{"compound": "(CH₃)₂NNH₂ on F/Ir(111) at an F precoverage of 11.6 atoms/nm²", "system": "1.03 nm² cell", "method": "RPBE//rev-vdW-DF2", "remark": "the same calculation in rev-vdW-DF2 missed its lab check on clean surfaces", "adsorption energy E_ads (negative = bound) [eV]": -2.10, "shift in adsorption energy vs. the clean surface (positive if weaker) [eV]": -1.63}
{"compound": "amorphous Al2O3 with 7.2 OH per nm²", "system": "reaction O-H* + SiPh(OMe)3 → O-SiPh(OMe)2* + MeOH (SiPh(OMe)3 = trimethoxy(phenyl)silane), 2.22 nm² cell, gas at 10 Pa", "method": "transition-state theory on HSE06-D3(BJ)//r2SCAN+rVV10", "remark": "r2SCAN+rVV10 missed its lab check on sticking probabilities; a higher saddle may lie on the way; a lower path may exist; an unconfirmed saddle; one patch of a glass that a learned potential made; the saddle may be that of another motion; the slab has a lower form; with estimated vibrations", "log10(net TOF / s⁻¹) at 150 °C, without competing reactions": 4.3, "log10(net TOF / s⁻¹) at 250 °C, without competing reactions": 4.2, "log10(net TOF / s⁻¹) at 350 °C, without competing reactions": 4.2, "log10(net TOF / s⁻¹) at 450 °C, without competing reactions": 4.1}
{"compound": "dissociative electron attachment to gas-phase NbF₂Cl₂ yielding NbF₂Cl⁻ + Cl", "method": "B2GP-PLYP-D3(BJ)//ωB97X-D3(BJ)", "remark": "not checked against measurements; a ground state's spin is unsure", "0 K thermochemical threshold energy [eV]": 2.85}
{"compound": "amorphous phase of In-Ga-Zn-O with 2:2:1 cation stoichiometry", "system": "O atom (bonded to 1 In, 1 Ga and 1 Zn; 3.42 Å from the defect) at interstitial H (charge +1; as a hydroxyl; nearest metals Zn at 2.5 Å, Zn at 2.7 Å, Ga at 2.8 Å, In at 2.8 Å and In at 2.9 Å)", "method": "LAK on r2SCAN geometries", "remark": "such values missed their lab check; a learned potential made the glass", "nuclear quadrupole coupling constant C_Q of ¹⁷O [MHz]": 4.16}
{"compound": "crystalline Co", "space_group": "P63/mmc", "system": "etch reaction Co(s) + 2 HCl(g) + 2 PMe3(g) → CoCl2(PMe3)2(g) + H2(g)", "method": "rev-vdW-DF2//r2SCAN+rVV10", "remark": "only r2SCAN+rVV10 has a lab check's verdict; another spin state is close in energy", "overall reaction energy per removed atom [eV]": -1.36}
{"compound": "substitutional Cu on one Si site 4.5 Å below the Si-terminated CoSi₂(111) surface", "method": "r2SCAN+rVV10 on rescaled rev-vdW-DF2 geometries", "remark": "the same calculation in rev-vdW-DF2 missed its lab check on pure metals; the thin clean slab is slightly more stable with its upper planes slid", "substitution energy of Cu for Si relative to bulk Cu and bulk Si [eV]": 1.47, "segregation energy E_seg with respect to the same type of site at a depth of 6.1 Å (negative if this site is favoured) [eV]": -0.01}
{"compound": "amorphous phase of In-Ga-Zn-O with 2:1:2 cation stoichiometry", "system": "O vacancy (charge +1; the missing O was bonded to 1 In and 3 Zn; nearest metals Zn at 1.5 Å, Zn at 2.1 Å, In at 2.5 Å, Zn at 3.5 Å and Ga at 3.6 Å)", "method": "HSE06", "remark": "not checked against measurements; a learned potential made the glass; it may ionize in a larger cell", "excess energy over the mean of the next higher and next lower charge states (positive means never the ground state) [eV]": 0.62}
{"compound": "reactant complex of the gas-phase reaction Ru(cyclo[CHCHCHCHN])(EtCp) + Si(NH2)4 → Ru(NHSi(NH2)3)(EtCp) + cyclo[CHCHCHCHNH]", "system": "singlet; second reactant: a molecular model of an amino group; surface modeled: silicon nitride", "method": "ωB97M-V//ωB97X-D3(BJ)", "remark": "not checked against measurements", "H − H(separated reactants) at 298 K [kJ/mol]": -27.4}
{"compound": "gas-phase cleavage of Pt(CO)₃⁺ into Pt(CO)₂ and CO with charge retention on CO", "method": "ωB97M-V//ωB97X-D3(BJ)", "remark": "not checked against measurements", "dissociation energy (T = 0 K) [eV]": 6.73}
{"compound": "non-crystalline SiO₂ with 4.1 surface OH groups per square nanometer", "system": "full inhibitor layer of hexanethiol (bound by HexSH + OH* → C6H13S* + H2O), 1.45 nm² cell, 3.4 molecules per nm²", "method": "optB88-vdW//r2SCAN+rVV10", "remark": "r2SCAN+rVV10 missed its lab check on layers' densities and losses; one patch of a glass that a learned potential made; the full layer is unfavourable at 200 °C and 100 Pa; the slab has a lower form; this layer may not form", "average energy change of the reaction per molecule [eV]": 0.00, "ΔE_rxn for re-adsorbing the most weakly bound molecule [eV]": 0.03}
{"compound": "Al7BN8", "space_group": "Cm", "system": "Si on B's site, an ordered alloy, with the pure elements as reservoirs", "method": "rev-vdW-DF2 with HSE06 band edges", "remark": "not checked against measurements", "defect formation energy with E_F halfway between the VBM and CBM [eV]": -1.59, "defect charge state q (E_F at midgap) [e]": 1}
{"compound": "SiClI₃(ads) → SiI₃(ads) + Cl(ads) on Si-terminated PtSi(011) (axes b < a < c)", "method": "harmonic transition-state theory on RPBE//rev-vdW-DF2", "remark": "a pose with a barely broken bond is lower; the path may rise further; it probably has a faster way to split; only an estimate, as no saddle converged; the reactant is unbound in this method, so this means little", "log10(k_1/s⁻¹), forward step, T = 200 °C": 11.9, "log10(k_1/s⁻¹), forward step, T = 300 °C": 12.1, "log10(k_1/s⁻¹), forward step, T = 400 °C": 12.2}
{"compound": "Ca₂Pt₂In", "space_group": "C2/c, no. 15", "system": "r2SCAN structure, axes b < c < a", "method": "LAK + Boltzmann transport with a constant mean free path", "remark": "not checked against measurements", "[ρ(B) − ρ(0)]/ρ(0) (orbital, B ⊥ J, mean of three axes, Bλ = 100 T nm) [%]": 3.1, "[ρ(B) − ρ(0)]/ρ(0) (orbital, B ⊥ J, mean of three axes, Bλ = 1000 T nm) [%]": 60, "orbital magnetoresistance with field parallel to current (average of three axes, B times mean free path = 100 T nm) [%]": 1.5, "orbital magnetoresistance with field parallel to current (average of three axes, B times mean free path = 1000 T nm) [%]": 29}
{"compound": "the reaction CH3NHCHCH2* → CH3NHCCH2* + H* on Co/Si-terminated CoSi(100)", "method": "rev-vdW-DF2", "remark": "not checked against measurements", "reaction energy relative to isolated adsorbed species, without coadsorbate interactions [eV]": 0.48}
{"compound": "gaseous CrH2", "system": "name: chromium dihydride", "method": "ωB97X-D3(BJ)", "Cr partial atomic charge (Hirshfeld) [e]": 0.41, "Hirshfeld charge on each H atom [e]": -0.20, "Hirshfeld atomic spin population of chromium": 4.09, "Hirshfeld spin density on each hydrogen atom": -0.05}
{"compound": "the gas-phase dissociative electron attachment e⁻ + SnH2I2 → SnH2I⁻ + I", "method": "CCSD(T)//ωB97X-D3(BJ)", "remark": "not checked against measurements", "0 K thermochemical threshold energy [eV]": -0.09}
{"compound": "lithium- and vanadium-codoped wurtzite AlN, with 8.33% and 8.33% of cation sites occupied, respectively", "system": "stress-free, one quasi-random Al40Li4V4N48 cell", "method": "LDA", "remark": "not checked against measurements; only r2SCAN+rVV10 found the lowest electronic state", "a lattice parameter [Å]": 3.119, "lattice constant c [Å]": 4.894}
{"compound": "amorphous InGaZnO4", "system": "O atom (bonded to 4 Zn; 2.58 Å from the defect) at an O vacancy holding one H (charge +1; as H on metal; the missing O was bonded to 1 Ga and 2 Zn; nearest metals Zn at 1.9 Å, Zn at 2.1 Å, Ga at 2.1 Å, Zn at 2.8 Å and In at 3.3 Å)", "method": "r²SCAN", "remark": "not checked against measurements; a learned potential made the glass; includes a lasting rearrangement of the glass; without the cell's charged background, about 0.2 eV higher per unit of positive charge; with the core hole its sign may differ", "O 1s binding energy shift without final-state effects, relative to the O average in the defect-free film [eV]": -0.29, "initial-state contribution to the O 1s binding energy shift, referenced to the same atom with no defect present [eV]": -0.05}
{"compound": "wurtzite Al₀.₇₅Sc₀.₂₅N with Hf on 2.08% of the cation sites and C on 2.08% of the anion sites", "system": "stress-free, one quasi-random Al35Sc12HfCN47 cell", "method": "LDA", "static dielectric tensor component ε_11 = ε_22 at constant strain (3 ∥ c)": 9.55, "ε_zz (static, z ∥ c) at constant strain": 13.53}
{"compound": "N on O's site in amorphous In-Ga oxide (In:Ga = 2:1)", "system": "at an O site originally bonded to In at 2.12 Å, In at 2.15 Å, In at 2.24 Å, In at 2.26 Å", "method": "r²SCAN", "remark": "a learned potential made the glass; not checked against measurements, and a related check on crystals missed; a single hole may be bound too weakly; one site in one model", "effective two-electron correlation energy (U_eff) [eV]": -0.07}
{"compound": "gallium-doped Hf₀.₅Zr₀.₅O₂ in the polar Pca2_1 phase, Ga on 6.25% of cation sites with compensating V_O on 1.56% of O sites", "system": "(001) film at +2% biaxial strain, one quasi-random Hf15Zr15Ga2O63 cell", "method": "LDA", "remark": "not checked against measurements", "one third of the trace of the static dielectric tensor at fixed strain": 26.2, "out-of-plane static relative permittivity of the film, strain-clamped": 28.3, "average ion-clamped dielectric constant ε_∞": 5.26, "static relative permittivity ε_r along the long axis a at constant strain": 21.4, "static relative permittivity ε_r along the b axis at constant strain": 28.8, "static dielectric tensor component ε_33 at fixed strain, with 3 along the polar axis c": 28.3}
{"compound": "amorphous phase of In-Ga-Zn-O with 3:1:1 cation stoichiometry", "system": "Ga atom (bonded to 4 O at 1.84 to 1.90 Å), defect-free, quenched sample 2", "method": "HSE06 on r2SCAN geometries", "remark": "such values missed their lab check; a learned potential made the glass", "⁷¹Ga quadrupole coupling constant (C_Q) [MHz]": -13.8}
{"compound": "RuAl", "space_group": "Pm-3m, no. 221", "system": "Pt substituting for Al at the (112) antiphase boundary, with a shift of 1/2[11-1], after sliding sideways from the ideal structure", "method": "RPBE on r2SCAN geometries", "remark": "not checked against measurements; may be too low, as whole planes slid", "segregation energy at the site closest to the fault plane (negative = bound) [eV]": -0.972}
{"compound": "trilayer with WSe₂ outer layers, a MoSe₂ middle layer and an AbA CaC AbA arrangement", "system": "sites lettered from the bottom, anions in capitals, strained to a common lattice", "method": "r2SCAN+rVV10", "remark": "not checked against measurements", "VBM at Γ relative to the vacuum level above [eV]": -5.222, "projected weight of the highest-energy valence band state on layer 1 from the bottom [%]": 25, "projected weight of the highest-energy valence band state on layer 2 from the bottom [%]": 49, "projected weight of the highest-energy valence band state on layer 3 from the bottom [%]": 25, "CB edge position (K point) vs. top vacuum level [eV]": -4.017, "fraction of the CBM state localized on layer 1 from the bottom [%]": 0.00}
{"compound": "single adatom of Au at a step of type A (square microfacet) on Al(111)", "method": "transition-state theory on RPBE with r2SCAN+rVV10's prefactor", "remark": "the same calculation in r2SCAN+rVV10 missed its lab check on barriers", "intralayer hop rate per path on the terrace, 25 °C [s⁻¹]": 6.4e+09, "intralayer hop rate per path on the terrace, 100 °C [s⁻¹]": 1.9e+10, "intralayer hop rate per path on the terrace, 250 °C [s⁻¹]": 6.5e+10}
{"compound": "amorphous phase of In-Ga-Zn-O with 10:1:1 cation stoichiometry", "system": "O atom (of those within 4 Å) whose 1s level changes most at an O vacancy holding one H (charge +1)", "method": "LAK ΔSCF on r2SCAN geometries", "remark": "not checked against measurements; a learned potential made the glass; without the cell's charged background, about 0.2 eV higher per unit of positive charge", "avg. ΔBE(O 1s) (12 sites, vs. mean O BE of the defect-free film) [eV]": 0.32, "lowest O 1s core-level shift among 12 sites, relative to the mean O 1s binding energy of the defect-free film [eV]": -0.20, "E_b(O 1s, highest of 12 sites) − E_b(O 1s, defect-free film mean) [eV]": 0.88, "O 1s core-level shift (CLS) averaged over the 3 sites with 3 In as bonded neighbours and referenced to the mean O binding energy in the defect-free film [eV]": 0.11, "O 1s core-level shift (CLS) averaged over the 3 sites with 4 In as bonded neighbours and referenced to the mean O binding energy in the defect-free film [eV]": 0.19}
{"compound": "β-Si₃N₄(0001) (NH₂: 6.0 nm⁻², NH: 6.0 nm⁻²)", "system": "band of the rock of NH2 bonded to Si (7 modes per cell) at the reacting site before the step N-H* + MoCl5 → N-MoCl4* + HCl, 1.5 nm² cell", "method": "r2SCAN+rVV10", "remark": "such values missed their lab check in r2SCAN+rVV10", "intensity-weighted mean harmonic frequency [1/cm]": 865, "harmonic wavenumber after deuteration (H → D) [1/cm]": 667}
{"compound": "gas-phase reaction MoF4 + H2 → MoHF3 + HF", "method": "PBE0-D3(BJ)", "remark": "not checked against measurements; oxidative addition wasn't searched", "one-step enthalpic barrier at 298 K, measured from the isolated reactants [kJ/mol]": 117.4, "ΔS‡ (298 K, 1 bar), one step, relative to separated reactants [J/(mol K)]": -109}
{"compound": "H-terminated Si(001)-(2×1) stepped surface whose SB step edges are not rebonded", "system": "reaction Si2H6(g) + H* → Si2H5* + H2(g) (exchange with a surface group; the molecule's Si atom gives one of its own H atoms to the leaving group, and takes the surface's) at a surface Si atom at a step's edge, 4.73 nm² cell", "method": "transition-state theory on r2SCAN+rVV10", "remark": "not checked against measurements", "log rate (base 10, s⁻¹ per free site) with the gas at 1 Torr as the initial state, at 400 °C": -9.8, "log rate (base 10, s⁻¹ per free site) with the gas at 1 Torr as the initial state, at 600 °C": -6.5, "log rate (base 10, s⁻¹ per free site) with the gas at 1 Torr as the initial state, at 800 °C": -4.5, "log rate (base 10, s⁻¹ per free site) with the gas at 1 Torr as the initial state, at 1000 °C": -3.0, "log10 of the surface reaction rate constant in s⁻¹, starting from the adsorbed state, at 400 °C": -1.6, "log10 of the surface reaction rate constant in s⁻¹, starting from the adsorbed state, at 600 °C": 1.9}
{"compound": "amorphous HfO2 with 6.7 OH per nm²", "system": "reaction O-[C4H12NSi]* + HfCp2Me2 → O-Hf(C5H5)2Me* + [C4H12NSi]Me (HfCp2Me2 = bis(cyclopentadienyl)dimethylhafnium) at a full inhibitor layer of bis(dimethylamino)dimethylsilane (bound by SiMe2(NMe2)2 + H* → SiC4H12N* + C2H7N; 1.7 per nm²), less one molecule per cell,, 1.19 nm² cell", "method": "HSE06-D3(BJ)//r2SCAN+rVV10", "remark": "not checked against measurements; an unconfirmed saddle; one patch of a glass that a learned potential made; other bonds change too", "apparent activation energy relative to the separated reactants [eV]": 1.51, "activation barrier from the adsorbed state [eV]": 2.95}
{"compound": "[Sb(C₆H₄O₂)(OH)(H₂O)](aq)", "system": "seesaw, singlet, ligand bound by 2 phenolic O; ligand, in any protonation state: catecholate", "method": "B3LYP-D4/C-PCM with no outer waters", "shortest bond length from Sb to the ligand's phenolic O [Å]": 2.059, "longest bond length from Sb to the ligand's phenolic O [Å]": 2.083, "Sb–OH bond length [Å]": 2.018, "Sb–OH2 bond length [Å]": 2.557}
{"compound": "Li atom dissolved interstitially in amorphous ZnSnO₃", "system": "Fermi level at mid-gap", "method": "r²SCAN", "remark": "not checked against measurements; a learned potential made the glass", "energetically favored charge state [e]": 1}